AlGa5Sb5As (P3m1, no. 156); HSE06; calculated band gap 0.54 eV